Calculated properties

Crystal; System; Method; Remark; net Rh atom uptake per ALD cycle at 100 °C [atoms/nm²]; net Rh atom uptake per ALD cycle at 200 °C [atoms/nm²]
Rh thermal ALD process RhCl3/1,3-cyclohexadiene on Rh(111); doses: 10 Pa for 2 s then 100 Pa for 10 s, with 5 s purges, chd: 1,3-cyclohexadiene; a mean-field microkinetic model on rev-vdW-DF2 (worse than guessing on published processes); "this model missed its lab check; no growth of Rh; that may be false, as this functional puts deposition too far uphill; growth may be false, as a reactant would probably just condense"; 0.00; 0.037